Calculated properties

Q: What does PBE give for NbC/AlN (14 ML)/GaN at −2% strain with In in channel layer 5 (remark: planes in order from the GaN)?
A: The sheet density is 23.4 10¹²/cm², the mean barrier height is 2.05 eV, the least buckling of a nitride plane is 0.60 Å, the depth of the electron gas is 10.3 Å and the subband splitting is 0.949 eV.